First-principles data

| Crystal | Space group | Case | Functional | Remark | Result |
|---|---|---|---|---|---|
| rhombohedral WSSe | No. 160 | two-dimensional (2D) nanosheet, 2L | PBE+D3(BJ) | doubtful | EA 4.52 eV |
| monoclinic dicopper tin trisulfide(010) slab | - | 11.4 Å thick film | HSE06 | - | EA 4.65 eV |
| SnGeBi2Sb2Te8 | C2/m | - | rev-vdW-DF2 | - | formation energy -0.18 eV atom⁻¹ |
| orthorhombic TiTaAl2 | No. 38 | neutral missing Ta atom (site 3 of 3), 24-atom cell, μi = μi(pure element) | LDA | doubtful: it includes the strain energy of another functional's geometry | defect formation enthalpy ΔHf 1.92 eV |